Computed values

Task: estimate the r2SCAN+U result for Sr2Ca6Mn7TiO24 (#1).
Answer: electric field gradient (EFG) Vzz at titanium nuclei -0.49 ×10²¹ V/m², EFG asymmetry parameter η at the Ti site 0.86, size of the Ti NMR quadrupolar coupling CQ 2.91 MHz and Ti NQR frequency ν_NQR (highest line) 0.574 MHz

Task: estimate the r2SCAN meta-GGA result for DyPtGa intermetallic (#62).
Answer: electric field gradient (EFG) Vzz at gallium nuclei 8.18 ×10²¹ V/m², EFG asymmetry parameter η at the Ga site 0.14, size of the Ga NMR quadrupolar coupling CQ 33.8 MHz and Ga NQR frequency ν_NQR (highest line) 17.0 MHz

Q: What does r2SCAN meta-GGA give for ZrCo6Zn6 intermetallic (#71)?
A: The electric field gradient (EFG) Vzz at zirconium nuclei is 3.25 ×10²¹ V/m², the EFG asymmetry parameter η at the Zr site is 0.87, the size of the Zr NMR quadrupolar coupling CQ is 13.8 MHz and the Zr NQR frequency ν_NQR (highest line) is 3.73 MHz.

Task: estimate the r2SCAN meta-GGA result for Ti3MnC2As2 (#156).
Answer: electric field gradient (EFG) Vzz at manganese nuclei 0.17 ×10²¹ V/m², EFG asymmetry parameter η at the Mn site 0.00, size of the Mn NMR quadrupolar coupling CQ 1.33 MHz and Mn NQR frequency ν_NQR (highest line) 0.399 MHz